{"formula": "Mn7VO12", "sg": "C2/c", "xc": "r2SCAN+U", "formation energy [eV/atom]": -2.09}
{"formula": "Y3Ir2", "sg": "P4/mbm", "xc": "r2SCAN", "formation energy [eV/atom]": -0.76}
{"formula": "Rh2TiGa", "sg": "Fm-3m", "xc": "r2SCAN", "formation energy [eV/atom]": -0.92}
{"formula": "BaSr3Co4O12", "sg": "Pmm2", "xc": "r2SCAN+U", "formation energy [eV/atom]": -1.93}
{"formula": "NiAs-type RhTe", "xc": "PBE", "formation energy [eV/atom]": -0.29}
{"formula": "NiTi2S4", "sg": "Pm", "xc": "r2SCAN", "formation energy [eV/atom]": -1.21}
{"formula": "Cr2O3", "sg": "Pn-3m", "xc": "r2SCAN+U", "formation energy [eV/atom]": -1.92, "lab value": "Cr2O3 (rhombohedral, R-3c): formation enthalpy -1130.4 kJ/mol (298 K)"}
{"formula": "LuPt2In", "sg": "Imm2", "xc": "r2SCAN", "formation energy [eV/atom]": -1.02}